DFT results

formula & case & theory & remark & E(+1/0) − E$_{V}$, with E$_{V}$ of amorphous In$_{3}$GaZn$_{2}$O$_{8}$ [eV] \\
\hline
Ga on Hf's site near the interface of amorphous HfO2 on amorphous In3GaZn2O8 & 5.8 Å into the amorphous HfO2 from interface 2, at a site bonded to 6 O & HISS & one site in one model; a metastable level in HSE06; involves a charge at which the stack's own anions bond to each other; the same calculation in HSE06 missed its lab check & 2.12 \\